Computed values

intermetallic MoNiAg2Al6 in Amm2 (pressure: 9 GPa) was studied in HISS, where its mean density of states in a window of roughly ±0.2 eV centred on EF equals 0.164 states/eV per atom.

Within vdW-DF3-opt1, Ti3FeS6 (titanium iron sulfide) in R-3 is found to have a mean density of states in a window of roughly ±0.2 eV centred on EF of 0.546 states/eV per atom.

Within BLYP, intermetallic FeNi5Pt in Imm2 is found to have a mean density of states in a window of roughly ±0.2 eV centred on EF of 1.258 states/eV per atom, a spin polarisation in the vicinity of the Fermi level of -72.28 % and a largest local spin magnetic moment μ_spin of 2.723 Bohr magnetons.

Within LDA, PuSi (plutonium silicide) in Fm-3m (remark: not the ground state) is found to have a mean density of states in a window of roughly ±0.2 eV centred on EF of 4.298 states/eV per atom, a mean magnitude of the group velocity on the Fermi surface of 1.004 10⁵ m/s, a spin polarisation in the vicinity of the Fermi level of 71.63 % and a largest local spin magnetic moment μ_spin of 4.556 Bohr magnetons.